Simulation summary

According to r²SCAN, TaTi2SiC4 in #156 (under biaxial strain of -4.5% in the (10-10) plane) has a D(E) averaged from about 0.2 eV below to about 0.2 eV above E_F of 0.244 states/eV per atom, a strain energy per atom of 54.13 meV/atom and an average in-plane stress (tensile positive) of -15.27 GPa. Measurements on unstrained MnAl (τ, P4/mmm) find an ordered moment of 1.94 μB (for Mn). At the GGA-PBEsol level, MnAl in #221 (+1.5% uniaxial strain parallel to [111]) shows a D(E) averaged from about 0.2 eV below to about 0.2 eV above E_F of 1.052 states/eV per atom, an average v_F of 2.612 10⁵ m/s, a spin polarization near the Fermi level of -82.76 %, a largest atomic spin magnetic moment of 1.855 Bohr magnetons, a strain energy per atom of 2.230 meV/atom and an applied uniaxial stress (σ > 0 for tension) of 3.930 GPa. At the HSE level, Sc4TiSe3 in #65 (remark: not the ground state) shows a D(E) averaged from about 0.2 eV below to about 0.2 eV above E_F of 0.436 states/eV per atom, a spin polarization near the Fermi level of -10.29 % and a largest atomic spin magnetic moment of 1.933 Bohr magnetons. According to rev-vdW-DF2, TaWCo6 in Pmm2 has a D(E) averaged from about 0.2 eV below to about 0.2 eV above E_F of 0.933 states/eV per atom, a spin polarization near the Fermi level of 0.24 % and a largest atomic spin magnetic moment of 0.608 Bohr magnetons. According to DFT-LDA, CaAu5Si2 in Immm has a D(E) averaged from about 0.2 eV below to about 0.2 eV above E_F of 0.315 states/eV per atom. According to HSE, IrCu2Al3 in #164 has a D(E) averaged from about 0.2 eV below to about 0.2 eV above E_F of 0.207 states/eV per atom. At the r2SCAN+SOC level, Zn2Ga3AlIn2 in Immm shows a D(E) averaged from about 0.2 eV below to about 0.2 eV above E_F of 0.316 states/eV per atom. At the HSE level, Cu3AuSn6 in R-3m (-3% uniaxial strain along [0001]) shows a D(E) averaged from about 0.2 eV below to about 0.2 eV above E_F of 0.341 states/eV per atom, a strain energy per atom of 4.857 meV/atom and an applied uniaxial stress (σ > 0 for tension) of -2.350 GPa. At the PBEsol+SOC level, CeLi2Au3 in #123 shows a D(E) averaged from about 0.2 eV below to about 0.2 eV above E_F of 1.065 states/eV per atom. At the r²SCAN level, CaIr2In2 in I4/mmm (+3% uniaxial strain along [001]) shows a D(E) averaged from about 0.2 eV below to about 0.2 eV above E_F of 0.436 states/eV per atom, a strain energy per atom of 5.062 meV/atom and an applied uniaxial stress (σ > 0 for tension) of 2.552 GPa. According to WC, Y2Pt6B in #225 (keeping the Sc2Pt6B lattice) has a D(E) averaged from about 0.2 eV below to about 0.2 eV above E_F of 0.634 states/eV per atom. At the rev-vdW-DF2 level, Ti2Br3ClI2 in #6 (sheared by +4.5% between the [001] and [010] axes) shows a D(E) averaged from about 0.2 eV below to about 0.2 eV above E_F of 0.750 states/eV per atom, a strain energy per atom of 1.260 meV/atom and a shearing stress of 0.311 GPa.